Calculated properties

| formula | system | functional | remark | charge state stable throughout the band gap of SnO [e] |
|---|---|---|---|---|
| V_O near the amorphous-Al2O3/SnO(001) interface | d = 2.6 Å from interface 2 into a-Al2O3, local coordination 3 × Al | r2SCAN+rVV10 | one site in one model; shallow levels aren't counted | 0.00 |